Formula & Symmetry & Method & Result \\
\hline
ordered Sr$_{0.5}$Ca$_{0.5}$Zn$_{5}$ & Pmmm & r²SCAN & N(E$_{F}$) 0.32 per eV per atom \\
LiAg3F4 & Pmn21 & r²SCAN & average volume of lithium atoms by Bader partitioning 2.9 Å³; average volume of silver atoms by Bader partitioning 19.5 Å³; average volume of fluorine atoms by Bader partitioning 14.5 Å³ \\
VO$_{2}$ & Pca2$_{1}$ & HSE06 & calculated lowest direct bandgap 2.14 eV \\
TiRhIn & P4/mmm & r²SCAN & second-order elastic constant C$_{11}$ 263 GPa; second-order elastic constant C$_{12}$ 63.4 GPa; second-order elastic constant C$_{13}$ 108 GPa; second-order elastic constant C$_{33}$ 177 GPa; second-order elastic constant C$_{44}$ 72.7 GPa; second-order elastic constant C$_{66}$ 62.2 GPa \\
La8RhGe5 & I-4 & r²SCAN & mean atomic volume 29.1 Å^3/atom \\
ScFeRuP$_{2}$ & I$\bar{4}$m2 & r²SCAN & ⟨ε$_{2}$^inter⟩ (800–2500 nm) 26 \\
ordered Mg$_{0.5}$Hg$_{0.5}$Br$_{2}$ & R$\bar{3}$m & r2SCAN+rVV10 & ΔE$_{hull}$ 18 meV per atom; cohesive energy per atom 2.52 eV/atom; calculated density 5.37 g/cm3; formation enthalpy with spin-orbit coupling -1.102 eV/atom \\
Cs2Zn3PuF12 & R-3m & r²SCAN & basal-plane hole effective mass 0.82 m₀ \\